DFT-r2SCAN run on orthorhombic ordered IrGa0.5Al1.5 (space group Pmc21) finished: L* (CIELAB colour) = 72, a* coordinate in CIELAB color space = 1, CIELAB b* = 2, CIELAB chroma C* = 3
DFT-r2SCAN run on orthorhombic LaCu2Ag (space group Cmcm) finished: L* (CIELAB colour) = 79, a* coordinate in CIELAB color space = 5, CIELAB b* = 7, CIELAB chroma C* = 8